Calculated properties

r2SCAN+rVV10 run on ScAl3(110) [Pm-3m]/Lu2Sn2O7(110) [Fd-3m] finished: minimum distance across the interface d_min = 1.79 angstrom, interface dipole = -0.204 eV
r2SCAN+rVV10 with HSE06 band edges run on SrZn2As2(0001) [P-3m1]/Al2O3(0001) [R-3c] heterostructure finished: ΔEv (SrZn2As2 relative to Al2O3) = 3.17 eV, ΔEc (SrZn2As2 relative to Al2O3) = -3.93 eV
r2SCAN+rVV10 run on CuCl(110) [F-43m]/ZrO2(110) [Fm-3m], lattice match 2 finished: ideal work of separation (W_sep) = 0.652 J m⁻², minimum distance across the interface d_min = 1.94 angstrom, interface dipole = 1.73 eV
r2SCAN+rVV10 run on BaCl2(001) [Pnma]/Si(100) [Fd-3m], lattice match 2 finished: ideal work of separation (W_sep) = 0.534 J m⁻², minimum distance across the interface d_min = 2.28 angstrom, interface dipole = -1.38 eV
r2SCAN+rVV10 run on P-3m1 BaMg2Bi2(0001) on P63/mmc MoTe2(0001) finished: ideal work of separation (W_sep) = 0.406 J m⁻², minimum distance across the interface d_min = 3.11 angstrom, interface dipole = -0.418 eV
r2SCAN+rVV10 with HSE06 band edges run on CaZn2As2(0001) [P-3m1]/GaS(0001) [P6_3/mmc] heterostructure finished: ΔEv (CaZn2As2 relative to GaS) = 1.86 eV, ΔEc (CaZn2As2 relative to GaS) = 0.791 eV
DFT-r2SCAN run on Ir in Ni at 600 K finished: grain boundary segregation free energy = -0.203 eV, most negative segregation energy = -0.434 eV, solute relaxation volume = 4.86 Å^3
DFT-r2SCAN run on Cd4Te2SeS in No. 121 finished: shear modulus G = 15 GPa, Young's modulus E = 40 GPa
r2SCAN+rVV10 with HSE06 band edges run on AgInS2(101) [I-42d] with an YSi2(11-20) [P6/mmm] overlayer (remark: this method failed a lab check: a barrier's change between two metals on one substrate) finished: Schottky barrier Φn = 0.00334 eV, Schottky barrier Φp = 1.45 eV
r2SCAN+rVV10 run on MoS2(0001) [R3m]/Al2O3(0001) [R-3c], lattice match 2 finished: ideal work of separation (W_sep) = 0.471 J m⁻², minimum distance across the interface d_min = 2.73 angstrom, interface dipole = -0.532 eV
r2SCAN+rVV10 run on Cr(110) bonded to anti-CdI2-type Nb2C(0001) finished: separation work = 5.05 J m⁻², metal–substrate work of adhesion Wa (not exceeding 2σ_metal) = 5.05 J m⁻², interfacial separation = 2.39 angstrom
HSE06+SOC run on In0.1875Al0.0625Ga0.75As/Al0.5Ga0.5As0.75Sb0.25 on GaAs(001) finished: ΔEc (Al0.5Ga0.5As0.75Sb0.25 relative to In0.1875Al0.0625Ga0.75As) = 0.434 eV, ΔEv (In0.1875Al0.0625Ga0.75As relative to Al0.5Ga0.5As0.75Sb0.25) = -0.111 eV, computed Eg(In0.1875Al0.0625Ga0.75As) = 1.12 eV, computed Eg(Al0.5Ga0.5As0.75Sb0.25) = 1.44 eV